crystal; space group; system; functional; remark; result
monoclinic HfO2; P21/c; In on Hf's site next to Ta on Hf's site, charge 0; r²SCAN; such values missed their lab check; "initial-state O 1s BE shift vs. pristine bulk (one atom at 3.1 Å from the defect center, lower-valued of 2 distinct environments there) -0.15 eV; initial-state chemical shift of the oxygen 1s binding energy, referenced to the perfect lattice, for the atom with the higher value of 2 distinct kinds lying 3.1 Å from the centre of the defect 0.21 eV; initial-state O 1s core-level binding energy shift relative to the pristine crystal for an atom 3.3 Å from the defect center 0.30 eV; initial-state O 1s core-level binding energy shift relative to the pristine crystal for an atom 3.4 Å from the defect center -0.10 eV; initial-state O 1s core-level binding energy shift relative to the pristine crystal for an atom 3.8 Å from the defect center 0.27 eV; initial-state O 1s core-level binding energy shift relative to the pristine crystal for an atom 3.9 Å from the defect center -0.33 eV"
rhombohedral lanthanum aluminum oxide; -; substitutional nitrogen impurity at the oxygen site neighboring a missing oxygen atom (N_O–v_O), defect charge of -1; r²SCAN; such values missed their lab check; initial-state O 1s core-level binding energy shift relative to the pristine crystal for an atom 4.0 Å from the defect center 0.02 eV